Calculated properties

Formula  Case  Functional  Remark  Chemical shift ΔE_b of the fluorine 1s binding energy relative to fluorine bonded to silicon in SiF4 vapour [eV]  F 1s BE shift, initial-state part (reference: F bonded to Si in gas-phase SiF4) [eV]  Final-state component ΔE_final of the F 1s shift from F bonded to Si in SiF4 gas [eV]
fluorinated (001) surface of monoclinic HfO2 with a bridging F coverage of 7.6 nm⁻²  F atom (bonded to Si, and to Hf of the surface; one of 2 alike) of intact adsorbed SiF4, adsorption density 0.95 nm⁻²  r2SCAN ΔSCF on r2SCAN+rVV10 geometries  not checked against measurements; one of several forms of this termination; the surface is metastable, as it has a lower form; at best metastable, as a reacted form is lower  -3.11  -0.85  -2.26